Crystal & Space group & Case & Method & Lattice thermal conductivity along the a axis within a single 100 nm grain [W m-1 K-1] & Lattice thermal conductivity κ$_L$ of an individual 100 nm crystallite along the b axis [W m-1 K-1] & Phonon thermal conductivity in the c direction inside one 100 nm grain [W m-1 K-1] \\
\hline
ZnAu$_2$F$_8$ & P2$_1$/c, No. 14 & at 300 K & r²SCAN & 1.5 & 0.61 & 1.2 \\
Mg6ZnMnO8 & P4/mmm & at 600 K & r2SCAN+U & 5.8 & 5.8 & 5.4 \\
CdSeO$_4$ & Pmn2$_1$, No. 31 & at 300 K & r²SCAN & 1.3 & 1.4 & 1.5 \\
La$_3$FeGaS$_7$ & P6$_3$, No. 173 & at 300 K & r²SCAN & 0.61 & 0.61 & 0.99 \\
Ca$_3$IrN$_3$ & Cmcm, No. 63 & at 600 K & r²SCAN & 2.0 & 1.9 & 2.6 \\
InAlF$_6$ & R$\bar{3}$, No. 148 & at 300 K & r²SCAN & 3.8 & 3.8 & 5.1 \\
kotoite-type Mg$_3$(BO$_3$)$_2$ & - & at 300 K & r²SCAN & 9.8 & 9.1 & 7.0 \\
aurivilliusite (Hg$_2$OI) & - & at 300 K & r2SCAN+rVV10 & 0.95 & 0.75 & 0.37 \\
Sr2LaTaN4 & Pmn21 & at 600 K & r²SCAN & 2.9 & 1.9 & 3.6 \\
CaSn2O3 & Pnma & at 600 K & r2SCAN+rVV10 & 3.7 & 0.81 & 1.8 \\
Sr2CaMgSe4 & P2/m & at 300 K & r2SCAN+rVV10 & 2.1 & 2.1 & 2.0 \\
Cs2Pd3Te4 & Fmmm & at 300 K & r2SCAN+rVV10 & 1.1 & 1.0 & 0.28 \\
Ce$_3$CuSiS$_7$ & P6$_3$, No. 173 & at 300 K & r²SCAN & 1.3 & 1.3 & 1.9 \\
MnAuO$_3$ & P2$_1$/m, No. 11 & at 600 K & r2SCAN+U & 4.5 & 12 & 5.8 \\
CdIn$_2$GeN$_4$ & I$\bar{4}$2m, No. 121 & at 300 K & r²SCAN & 13 & 13 & 11 \\
Ba$_3$Al$_{10}$GeO$_{20}$ & C2/m, No. 12 & at 300 K & r²SCAN & 3.1 & 2.6 & 3.8 \\
Ca2LaO6Ru & Pc & for T = 300 K & r²SCAN & 1.6 & 1.7 & 1.6 \\
1T-VCl$_2$ & - & at 600 K & r2SCAN+U+rVV10 & 6.7 & 6.7 & 0.60 \\
BaSrMn2O5 & P4/mmm & at 300 K & r2SCAN+U & 6.4 & 6.4 & 3.2 \\
SrCaMgAsP & Cmc21 & at 600 K & r2SCAN+rVV10 & 1.4 & 0.90 & 1.1 \\
MnAl$_2$Te$_4$ & I$\bar{4}$2m, No. 121 & at 300 K & r2SCAN+rVV10 & 4.7 & 4.7 & 2.0 \\
Gd$_3$(BO$_3$)$_2$F$_3$ & C2/c, No. 15 & at 600 K & r²SCAN & 1.1 & 1.1 & 1.3 \\
WOF$_3$ & P2$_1$2$_1$2$_1$, No. 19 & at 300 K & r2SCAN+U & 1.5 & 2.3 & 1.9 \\
ZnMnTe$_2$ & P$\bar{4}$m2, No. 115 & at 300 K & r2SCAN+rVV10 & 4.4 & 4.4 & 3.7 \\
Cd$_3$Mn$_2$Te$_5$ & I$\bar{4}$m2, No. 119 & at 300 K & r2SCAN+rVV10 & 2.1 & 2.1 & 1.3 \\
SrCaP2 & P-62m & at 300 K & r2SCAN+rVV10 & 3.5 & 3.5 & 3.8 \\
Ca$_2$ZrTiSi$_2$O$_{10}$ & P$\bar{1}$, No. 2 & at 300 K & r²SCAN & 2.7 & 3.0 & 2.5 \\
MgGaF$_5$ & C222$_1$, No. 20 & at 600 K & r²SCAN & 2.5 & 2.3 & 3.0 \\
AgCuZnGeTe$_4$ & I$\bar{4}$, No. 82 & at 300 K & r2SCAN+rVV10 & 2.0 & 2.0 & 1.4 \\
LaCuTeS & P2$_1$/c, No. 14 & at 300 K & r²SCAN & 1.1 & 1.6 & 1.2 \\
clinopyroxene ScNaGe2O6 & - & for T = 300 K & r²SCAN & 2.0 & 2.1 & 3.4 \\
ScSe$_2$ & C2/m, No. 12 & at 300 K & r²SCAN & 1.5 & 5.4 & 4.9 \\